1. (112̄0)-oriented V₂AlN surface in R3̄m, No. 166, 8.6 Å film: DFT-r2SCAN density of states within about 0.2 eV of the Fermi level 0.751 states/eV per atom
2. (100)-oriented Ti₂NbAl₅ surface in I4/mmm, No. 139, 9.8 Å film: HISS density of states within about 0.2 eV of the Fermi level 0.371 states/eV per atom
3. (112̄0)-oriented Pd₂In₃ surface in P3̄m1, No. 164, 6.8 Å film: DFT-HSE06 (remark: doubtful) density of states within about 0.2 eV of the Fermi level 0.262 states/eV per atom
4. (110)-oriented NbRu₂Fe surface in P4/mmm, No. 123, 11.0 Å film: DFT (LDA) density of states within about 0.2 eV of the Fermi level 1.086 states/eV per atom, spin polarisation near the Fermi level -12.44 %, largest spin moment on one atom 2.860 μB
5. (101̄0)-oriented Ti₆Ga₂As surface in P6̄2m, No. 189, 6.0 Å film: DFT-PBEsol density of states within about 0.2 eV of the Fermi level 1.720 states/eV per atom
6. Pd2ZnIn2 in P4/mbm, (100) surface, 6.9 Å film: DFT-PBEsol (remark: doubtful) density of states within about 0.2 eV of the Fermi level 0.482 states/eV per atom
7. (010)-oriented Cu₄ZnAl surface in C2/m, No. 12, 5.2 Å film: DFT-PBEsol density of states within about 0.2 eV of the Fermi level 0.314 states/eV per atom
8. (110)-oriented B1 ScSe surface, 15.3 Å film: HISS density of states within about 0.2 eV of the Fermi level 0.490 states/eV per atom
9. ScIrCoGa in F4̄3m, No. 216: DFT (LDA) density of states within about 0.2 eV of the Fermi level 0.277 states/eV per atom, mean Fermi velocity 3.191 10⁵ m/s
10. SrScIn, (100) slab, about 7 Å thick (on the ordered crystal's own axes): DFT-HSE06 density of states within about 0.2 eV of the Fermi level 0.681 states/eV per atom
11. (100)-oriented Mg₈Bi surface in I4/mmm, No. 139, 9.7 Å film: optB86b-vdW density of states within about 0.2 eV of the Fermi level 0.447 states/eV per atom
12. (111)-oriented UGe₃ surface in Pm3̄m, No. 221, 7.2 Å film: LDA+SOC density of states within about 0.2 eV of the Fermi level 1.995 states/eV per atom
13. (110)-oriented TiCu₈ surface in I4/mmm, No. 139, 10.9 Å film: DFT-PBEsol density of states within about 0.2 eV of the Fermi level 0.744 states/eV per atom
14. (110)-oriented CaLa₂Pt₂PdSn₃ surface in Amm2, No. 38, 7.9 Å film: DFT-PBEsol (remark: doubtful) density of states within about 0.2 eV of the Fermi level 0.539 states/eV per atom
15. WCr in Pm3̄m, No. 221: HSE12 density of states within about 0.2 eV of the Fermi level 0.193 states/eV per atom, mean Fermi velocity 6.889 10⁵ m/s
16. NbRh₄Al₅ in P4/mmm, No. 123: r2SCAN+D3(BJ) density of states within about 0.2 eV of the Fermi level 0.290 states/eV per atom
17. CrRh2 in I4/mmm: r2SCAN+rVV10 density of states within about 0.2 eV of the Fermi level 0.911 states/eV per atom, mean Fermi velocity 4.739 10⁵ m/s
18. (100)-oriented ScZrTi₂P₂ surface in I4mm, No. 107, 5.5 Å film: DFT-PBEsol density of states within about 0.2 eV of the Fermi level 1.343 states/eV per atom
19. (100)-oriented Zr₄PtZn surface in C2/m, No. 12, 21.7 Å film: DFT-r2SCAN density of states within about 0.2 eV of the Fermi level 0.939 states/eV per atom
20. (100)-oriented SrCo₂Ga₂ surface in P4/nmm, No. 129, 6.2 Å film: optB88-vdW density of states within about 0.2 eV of the Fermi level 0.989 states/eV per atom, spin polarisation near the Fermi level -20.41 %, largest spin moment on one atom 0.955 μB
21. (100)-oriented AuAsTe surface in P1̄, No. 2, 11.8 Å film: DFT-HSE06 density of states within about 0.2 eV of the Fermi level 0.274 states/eV per atom
22. (112̄0)-oriented TaVMoC₂ surface in R3m, No. 160, 6.0 Å film: optB88-vdW density of states within about 0.2 eV of the Fermi level 0.754 states/eV per atom
23. (001)-oriented ZrPtGe surface in Pnma, No. 62, 3.8 Å film: r2SCAN+SOC density of states within about 0.2 eV of the Fermi level 0.857 states/eV per atom
24. Ti₅TaIn₄ in P4/mmm, No. 123: HISS density of states within about 0.2 eV of the Fermi level 0.409 states/eV per atom